Calculated properties

[r2SCAN] glassy W55Si21P24 (at.%) (remark: a learned potential made the glass): volumetric mass density = 12.6 g/cm3
[r2SCAN] melt-quenched amorphous Cu70Mo30 (remark: a learned potential made the glass): mass per unit volume = 9.292 g/cm3, mean number of nearest neighbours = 12.347, average bond length = 2.647 Å, formation energy per atom (E_form) = 0.234 eV per atom
[r2SCAN+rVV10] glassy (SiO2)0.773(Al2O3)0.227 (remark: a learned potential made the glass): mass per unit volume = 2.356 g/cm3, elastic modulus = 79.942 GPa, average cation coordination number = 4.079, average bond length = 1.681 Å, formation energy per atom (E_form) = -3.004 eV per atom
[r2SCAN+rVV10] glassy (Al2O3)0.471(TiO2)0.294(SiO2)0.235 (remark: a learned potential made the glass): mass per unit volume = 3.234 g/cm3, elastic modulus = 142.503 GPa, average cation coordination number = 4.742, average bond length = 1.823 Å, formation energy per atom (E_form) = -3.174 eV per atom
[r2SCAN+rVV10] glassy (HfO2)0.654(La2O3)0.117(Y2O3)0.117(SiO2)0.111 (remark: a learned potential made the glass): volumetric mass density = 7.45 g/cm3
[r2SCAN+rVV10] amorphous Al66B23Si11 oxide (remark: a learned potential made the glass): mass per unit volume = 2.817 g/cm3, elastic modulus = 119.013 GPa, average cation coordination number = 4.188, average bond length = 1.716 Å, formation energy per atom (E_form) = -3.016 eV per atom
[r2SCAN+rVV10] glassy (SnO2)0.798(WO3)0.138(In2O3)0.064 (remark: a learned potential made the glass): mass per unit volume = 6.638 g/cm3, elastic modulus = 120.521 GPa, average cation coordination number = 5.804, average bond length = 2.051 Å, formation energy per atom (E_form) = -1.818 eV per atom
[r2SCAN+rVV10] glassy Si0.91Al0.09O0.264N1.127 (remark: a learned potential made the glass): mass per unit volume = 2.996 g/cm3, elastic modulus = 230.676 GPa, average cation coordination number = 4.052, average bond length = 1.739 Å, formation energy per atom (E_form) = -1.411 eV per atom
[r2SCAN+rVV10] glassy (Al2O3)0.353(MgO)0.374(SiO2)0.187(Y2O3)0.086 (remark: a learned potential made the glass): mass per unit volume = 3.335 g/cm3, elastic modulus = 124.852 GPa, average cation coordination number = 4.776, average bond length = 1.929 Å, formation energy per atom (E_form) = -3.216 eV per atom
[r2SCAN+rVV10] glassy (ZnO)0.601(Al2O3)0.196(In2O3)0.111(HfO2)0.092 (remark: a learned potential made the glass): mass per unit volume = 5.445 g/cm3, elastic modulus = 115.991 GPa, average cation coordination number = 4.641, average bond length = 1.972 Å, formation energy per atom (E_form) = -2.331 eV per atom
[r2SCAN+rVV10] glassy Sb31Se69 (at.%) (remark: a learned potential made the glass): volumetric mass density = 5.07 g/cm3
[r2SCAN+rVV10] amorphous Zn58Ga42 oxide (remark: a learned potential made the glass): mass per unit volume = 5.330 g/cm3, elastic modulus = 91.928 GPa, average cation coordination number = 4.315, average bond length = 1.943 Å, formation energy per atom (E_form) = -1.758 eV per atom
[r2SCAN+rVV10] glassy As15Sb19Se66 (at.%) (remark: a learned potential made the glass): volumetric mass density = 4.84 g/cm3
[r2SCAN+rVV10] glassy Sb11Te89 (at.%) (remark: a learned potential made the glass): mass per unit volume = 5.867 g/cm3, elastic modulus = 20.311 GPa, mean number of nearest neighbours = 2.369, average bond length = 2.875 Å, formation energy per atom (E_form) = 0.094 eV per atom
[r2SCAN+rVV10] glassy (Ta2O5)0.509(Ga2O3)0.277(HfO2)0.214 (remark: a learned potential made the glass): volumetric mass density = 7.20 g/cm3
[a learned potential] glassy Si0.64Y0.36O0.91N0.607: density (d) = 3.731 g/cm3, number density = 77.414 atoms/nm³, average cation coordination number = 4.907
[r2SCAN] melt-quenched amorphous Co62Zr9Mo6B23 (at.%) (remark: a learned potential made the glass): volumetric mass density = 8.13 g/cm3
[r2SCAN+rVV10] glassy Ge31As19Se50 (at.%) (remark: a learned potential made the glass): mass per unit volume = 4.528 g/cm3, elastic modulus = 23.718 GPa, mean number of nearest neighbours = 2.793, average bond length = 2.425 Å, formation energy per atom (E_form) = -0.110 eV per atom
[r2SCAN] melt-quenched amorphous Mo59Nb25Ti16 (at.%) (remark: a learned potential made the glass; some cells are partly ordered): volumetric mass density = 8.64 g/cm3
[r2SCAN] melt-quenched amorphous Fe74Al13B13 (at.%) (remark: a learned potential made the glass): volumetric mass density = 6.76 g/cm3
[r2SCAN+rVV10] glassy (HfO2)0.558(Al2O3)0.163(SiO2)0.279 (remark: a learned potential made the glass): mass per unit volume = 6.203 g/cm3, elastic modulus = 132.162 GPa, average cation coordination number = 5.324, average bond length = 1.949 Å, formation energy per atom (E_form) = -3.385 eV per atom
[r2SCAN] amorphous Ti47N31Nb22 (remark: a learned potential made the glass): mass per unit volume = 5.853 g/cm3, mean number of nearest neighbours = 10.59, average bond length = 2.672 Å, formation energy per atom (E_form) = -0.918 eV per atom
[r2SCAN+rVV10] amorphous Si83Zr17 oxynitride with 75% N (remark: a learned potential made the glass): mass per unit volume = 3.432 g/cm3, elastic modulus = 190.167 GPa, average cation coordination number = 4.337, average bond length = 1.827 Å, formation energy per atom (E_form) = -1.577 eV per atom
[r2SCAN+rVV10] glassy Ge33Te35Se32 (at.%) (remark: a learned potential made the glass): volumetric mass density = 4.90 g/cm3
[r2SCAN+rVV10] glassy Ge14Sb11Te75 (at.%) (remark: a learned potential made the glass): mass per unit volume = 5.652 g/cm3, elastic modulus = 21.138 GPa, mean number of nearest neighbours = 2.588, average bond length = 2.792 Å, formation energy per atom (E_form) = 0.059 eV per atom
[r2SCAN+rVV10] non-crystalline SiO2-Al2O3-La2O3 (25.7 mol% Al2O3 and 17.1 mol% La2O3, balance SiO2) (remark: a learned potential made the glass): volumetric mass density = 3.78 g/cm3
[r2SCAN] glassy Ti66N34 (at.%) (remark: a learned potential made the glass): mass per unit volume = 4.799 g/cm3, mean number of nearest neighbours = 10.57, average bond length = 2.616 Å, formation energy per atom (E_form) = -1.150 eV per atom
[r2SCAN] amorphous Co69P24Mo7 (remark: a learned potential made the glass): volumetric mass density = 8.11 g/cm3
[r2SCAN+rVV10] amorphous Ga9Ge7Te84 (remark: a learned potential made the glass): volumetric mass density = 5.56 g/cm3
[r2SCAN+rVV10] amorphous Zn52Al25Ge15In8 oxide (remark: a learned potential made the glass): volumetric mass density = 4.80 g/cm3
[r2SCAN+rVV10] glassy Ga12Ge25Se63 (at.%) (remark: a learned potential made the glass): volumetric mass density = 4.44 g/cm3
[r2SCAN+rVV10] glassy (HfO2)0.742(Al2O3)0.258 (remark: a learned potential made the glass): volumetric mass density = 7.55 g/cm3